Simulation summary

Task: estimate the transition-state theory on r2SCAN+rVV10 result for the reaction [C2H2N3]* + Ru(tmm)(CO)3 → [C2H2N3]Ru(tmm)(CO)2* + CO (Ru(tmm)(CO)3 = tricarbonyl(trimethylenemethane)ruthenium) at a full inhibitor layer of 1,2,4-triazole (bound by triazole → C2H2N3* + ½ H2; 5.4 per nm²) on clean Cu(111) surface (1.48 nm² supercell, gas pressure 10 Pa) (remark: not checked against measurements; an unconfirmed saddle; with estimated vibrations).
Answer: Arrhenius Ea of the reaction from the adsorbed state at 250 °C 1.31 eV, log10 of the first-order pre-exponential factor for reaction of the adsorbed species in s⁻¹ at 250 °C 12.6, log10 of the first-order rate constant for reaction of the adsorbed species, in s⁻¹, at 250 °C -0.1, base-10 logarithm of the reverse rate coefficient in s⁻¹ at 250 °C 5.9 and lg of the reactive collision probability at the surface at 250 °C -14.3

Q: What does transition-state theory on ωB97M-V//r2SCAN+rVV10 give for the reaction [C6H7N]* + HfCl4 → [C6H7N]·HfCl4* at a full inhibitor layer of aniline (bound by aniline → C6H6N* + H*; 1.7 per nm²) on clean a-HfO₂ surface (1.19 nm² supercell, gas pressure 10 Pa) (remark: not checked against measurements; an unconfirmed saddle; one patch of a glass that a learned potential made; with estimated vibrations)?
A: The Arrhenius Ea of the reaction from the adsorbed state at 250 °C is 1.81 eV, the log10 of the first-order rate constant for reaction of the adsorbed species, in s⁻¹, at 250 °C is -4.4, the base-10 logarithm of the reverse rate coefficient in s⁻¹ at 250 °C is 4.0 and the base-10 logarithm of the per-site forward rate in s⁻¹ at 250 °C, assuming no reverse reaction is -4.4.